r²SCAN run on amorphous InGaZnO₄, 21 non-hydroxyl O atoms (those within 4 Å of the defect) at an O vacancy holding two H (charge +2; as one H on metal and a hydroxyl; the missing O was bonded to 3 In; nearest metals In at 2.0 Å, In at 2.1 Å, In at 2.3 Å, Zn at 3.1 Å and In at 3.2 Å) (remark: not checked against measurements; a learned potential made the glass; without the cell's charged background, about 0.2 eV higher per unit of positive charge) finished: initial-state contribution to the mean oxygen 1s binding-energy shift from the same atoms in the absence of the defect = 0.04 eV
r²SCAN run on amorphous InGaZnO_x (In/Ga/Zn molar ratio 2/1/1), 12 O atoms (those within 4 Å of the defect) at an O vacancy (charge +2; the missing O was bonded to 1 In, 2 Ga and 1 Zn; nearest metals Ga at 2.1 Å, Ga at 2.2 Å, In at 2.7 Å, Ga at 3.0 Å and Zn at 3.1 Å) (remark: not checked against measurements; a learned potential made the glass; includes a lasting rearrangement of the glass; without the cell's charged background, about 0.2 eV higher per unit of positive charge) finished: initial-state contribution to the mean oxygen 1s binding-energy shift from the same atoms in the absence of the defect = 0.07 eV
r²SCAN run on amorphous InGaZnO_x (In/Ga/Zn molar ratio 1/4/1), 14 non-hydroxyl O atoms (those within 4 Å of the defect) at interstitial H (charge +1; as a hydroxyl; nearest metals Ga at 2.5 Å, Zn at 2.5 Å, In at 3.0 Å, Ga at 3.4 Å and In at 3.4 Å) (remark: not checked against measurements; a learned potential made the glass; without the cell's charged background, about 0.2 eV higher per unit of positive charge) finished: initial-state contribution to the mean oxygen 1s binding-energy shift from the same atoms in the absence of the defect = 0.10 eV
r²SCAN run on amorphous InGaZnO_x (In/Ga/Zn molar ratio 4/1/1), 13 non-hydroxyl O atoms (those within 4 Å of the defect) at interstitial H (charge -1; as a hydroxyl; nearest metals In at 2.5 Å, Zn at 2.6 Å, In at 2.7 Å, In at 2.7 Å and In at 3.0 Å) (remark: not checked against measurements; a learned potential made the glass; it may ionize in a larger cell; metals trap two of the electrons, and in HSE06 such forms are almost never as stable as charge +1; without the cell's charged background, about 0.2 eV higher per unit of positive charge) finished: initial-state contribution to the mean oxygen 1s binding-energy shift from the same atoms in the absence of the defect = -0.19 eV
r²SCAN run on In-Ga-O in the amorphous phase (In:Ga at. ratio 3:1), 11 O atoms (those within 4 Å of the defect) at an O vacancy (charge +2; the missing O was bonded to 4 In; nearest metals In at 2.4 Å, In at 2.5 Å, In at 2.6 Å, In at 3.1 Å and In at 3.2 Å) (remark: not checked against measurements; a learned potential made the glass; includes a lasting rearrangement of the glass; without the cell's charged background, about 0.2 eV higher per unit of positive charge) finished: initial-state contribution to the mean oxygen 1s binding-energy shift from the same atoms in the absence of the defect = 0.07 eV
r²SCAN run on amorphous InGaZnO_x (In/Ga/Zn molar ratio 5/1/3), 12 O atoms (those within 4 Å of the defect) at an O vacancy holding one H (charge +1; as H on metal; the missing O was bonded to 2 In and 1 Zn; nearest metals In at 2.1 Å, In at 2.1 Å, Zn at 2.2 Å, In at 3.2 Å and Zn at 3.2 Å) (remark: not checked against measurements; a learned potential made the glass; without the cell's charged background, about 0.2 eV higher per unit of positive charge) finished: initial-state contribution to the mean oxygen 1s binding-energy shift from the same atoms in the absence of the defect = 0.07 eV
r²SCAN run on amorphous In-Zn oxide (In:Zn = 1:3), 18 O atoms (those within 4 Å of the defect) at an O vacancy holding one H (charge -1; as H on metal; the missing O was bonded to 3 In and 1 Zn; nearest metals In at 1.7 Å, Zn at 2.0 Å, Zn at 2.2 Å, Zn at 2.7 Å and Zn at 3.0 Å) (remark: not checked against measurements; a learned potential made the glass; it may ionize in a larger cell; metals trap two of the electrons, and in HSE06 such forms are almost never as stable as charge +1; without the cell's charged background, about 0.2 eV higher per unit of positive charge) finished: initial-state contribution to the mean oxygen 1s binding-energy shift from the same atoms in the absence of the defect = 0.03 eV
r²SCAN run on amorphous InGaZnO_x (In/Ga/Zn molar ratio 10/1/1), 11 O atoms (those within 4 Å of the defect) at an O vacancy holding one H (charge +1; as H on metal; the missing O was bonded to 4 In; nearest metals In at 2.1 Å, In at 2.2 Å, In at 2.3 Å, In at 2.6 Å and In at 3.5 Å) (remark: not checked against measurements; a learned potential made the glass; without the cell's charged background, about 0.2 eV higher per unit of positive charge) finished: initial-state contribution to the mean oxygen 1s binding-energy shift from the same atoms in the absence of the defect = -0.03 eV
r²SCAN run on amorphous In-Ga-Zn oxide (In:Ga:Zn = 1:1:4), 12 O atoms (those within 4 Å of the defect) at an O vacancy (charge 0; the missing O was bonded to 1 In, 1 Ga and 1 Zn; nearest metals Ga at 1.4 Å, Zn at 1.5 Å, In at 2.8 Å, Ga at 3.3 Å and Zn at 3.5 Å) (remark: not checked against measurements; a learned potential made the glass) finished: initial-state contribution to the mean oxygen 1s binding-energy shift from the same atoms in the absence of the defect = -0.09 eV
r²SCAN run on amorphous InGaZnO_x (In/Ga/Zn molar ratio 1/3/6), 84 O atoms, defect-free, quenched sample 1 (remark: not checked against measurements; a learned potential made the glass) finished: average initial-state O 1s binding energy shift of the 8 atoms coordinated by 1 In, 1 Ga and 2 Zn relative to the overall O average = 0.20 eV, average initial-state O 1s binding energy shift of the 6 atoms bonded to 1 In and 3 Zn, relative to the average over all O atoms = 0.16 eV, O 1s XPS binding energy shift from the all-O average (initial-state approximation, mean of the 4 sites coordinated to 3 Zn) = -0.76 eV, O 1s XPS binding energy shift from the all-O average (initial-state approximation, mean of the 5 sites coordinated to 4 Zn) = -0.14 eV
r²SCAN run on In-Zn-O in the amorphous phase (In:Zn at. ratio 1:1), 15 O atoms (those within 4 Å of the defect) at an O vacancy holding two H (charge 0; as two H on metals; the missing O was bonded to 4 In; nearest metals In at 2.1 Å, In at 2.1 Å, In at 2.3 Å, In at 2.5 Å and In at 3.5 Å) (remark: not checked against measurements; a learned potential made the glass; includes a lasting rearrangement of the glass) finished: initial-state contribution to the mean oxygen 1s binding-energy shift from the same atoms in the absence of the defect = 0.12 eV
r²SCAN run on amorphous InGaZnO_x (In/Ga/Zn molar ratio 2/1/3), 14 non-hydroxyl O atoms (those within 4 Å of the defect) at interstitial H (charge +1; as a hydroxyl; nearest metals Zn at 2.3 Å, Zn at 2.3 Å, Zn at 2.7 Å, Zn at 2.7 Å and Ga at 2.8 Å) (remark: not checked against measurements; a learned potential made the glass; without the cell's charged background, about 0.2 eV higher per unit of positive charge) finished: initial-state contribution to the mean oxygen 1s binding-energy shift from the same atoms in the absence of the defect = 0.11 eV